Simulation summary

We ran PET-MAD-S 1.6 (machine-learned potential) on TiTaN2 (space group P3m1) (under biaxial strain of +0.8% in the (0001) plane) and found that its energy relative to the unstrained structure is 1.494 meV atom⁻¹ and its average in-plane normal stress (+ tensile, − compressive) is 2.374 GPa.
When PbZnO2 (space group P4mm) (+2.4% uniaxial strain along [110], other dimensions held) is calculated with rVV10 (remark: doubtful: it includes the strain energy of another functional's geometry), the energy relative to the unstrained structure is 0.036 meV atom⁻¹.
We ran PET-OMAD-S (machine-learned potential) on AlIn3O6 (space group R3) (-3% biaxial strain in the (10-10) plane, other dimensions held) and found that its energy relative to the unstrained structure is 26.59 meV atom⁻¹ and its average in-plane normal stress (+ tensile, − compressive) is -13.03 GPa.
We ran PET-OMat-S (machine-learned potential) on ferrous chloride (space group P42/mnm) (-2.4% (001) biaxial strain, out-of-plane dimension fixed) (remark: not the ground state) and found that its energy relative to the unstrained structure is 7.420 meV atom⁻¹ and its average in-plane normal stress (+ tensile, − compressive) is -2.464 GPa.
We ran PET-OMAD-S (machine-learned potential) on Hf2ZrNbN4 (space group Cmmm) (-4.5% [001] uniaxial strain, lateral dimensions fixed) and found that its energy relative to the unstrained structure is 33.70 meV atom⁻¹ and its σ (uniaxial, tension positive) is -22.89 GPa.
When MnFeNi6 (space group P4/mmm) (under biaxial strain of +1.5% in the (001) plane) is calculated with SevenNet-0 (machine-learned potential), the energy relative to the unstrained structure is 2.645 meV atom⁻¹ and the average in-plane normal stress (+ tensile, − compressive) is 2.453 GPa.
When an atomically thin sheet of cadmium iodide (+1% in-plane biaxial strain) is calculated with LDA, the energy relative to the unstrained structure is 1.058 meV atom⁻¹ and the average in-plane stress (tensile positive) is 0.384 N/m.
We ran PET-OMat-S (machine-learned potential) on ordered Mo0.5W0.5Ru2Co (space group P-6m2) (under biaxial strain of +2% in the (0001) plane) and found that its energy relative to the unstrained structure is 13.63 meV atom⁻¹ and its average in-plane normal stress (+ tensile, − compressive) is 7.581 GPa.